DFT results

Calculations on CrSbTe3 (Pnma) with r2SCAN+rVV10 yield a pressure coefficient of the band gap dE_g/dP of -52.9 meV/GPa, a calculated band gap volume deformation potential of 1.72 eV, a calculated logarithmic volume derivative of the minimum direct bandgap of 0.78 eV, a volume dependence of the magnetic moment, ∂ln m/∂ln V of 0.38 and a K of 32.5 GPa. Calculations on cubic perovskite CsCdBr3 (Pm-3m) with r2SCAN+rVV10 yield a pressure coefficient of the band gap dE_g/dP of 40.5 meV/GPa, a calculated band gap volume deformation potential of -1.30 eV, a calculated logarithmic volume derivative of the minimum direct bandgap of -3.43 eV and a K of 32.0 GPa.